Simulation summary

According to AM05, a carbon-for-nitrogen substitution (site 1 of 3) in AlGa5N6 [P31m, No. 157] (doped with 16.7% carbon) (remark: doubtful) has a cell spin magnetic moment of 0.001 μB and a largest atomic spin magnetic moment of 0.000 μB.
At the HSE06 level, cubic silver(I) oxide (111) [Pn-3m, No. 224] (8.1 Å thick) shows an electron affinity χ of 4.23 eV.
At the LDA level, ScLa3 (0001) [P6_3/mmc, No. 194] (8.5 Å thick) shows a surface energy per unit area of 1.01 J/m².
At the rev-vdW-DF2 level, an ultrathin sheet of ordered In0.5Ga0.5S [R3m, No. 160] (2L) shows a cleavage energy E_cl of 0.27 J/m².
At the r²SCAN level, a lanthanum-for-barium substitution in Cu3YBa2O8 [P4/mmm, No. 123] (1 of 4 replaced) shows a density of electronic states g(E) within roughly 0.4 eV on either side of the Fermi level of 0.339 states/eV per atom.
At the PBE level, Al2CuAg [Imm2, No. 44] shows a V/N of 15.3 A^3/atom.
At the PET-MAD-S 1.6 (machine-learned potential) level, a neutral copper-site vacancy (8-fold site) in Al4Cu3Ni [Pmmm, No. 47] (32-atom supercell, referenced to the pure elements) shows an energy of formation of 0.12 eV.
At the PET-OMAD-S (machine-learned potential) level, PtPb4 [Ccce] shows a lowest optical-branch frequency at the BZ center (negative for an imaginary mode) of 27.34 cm^-1.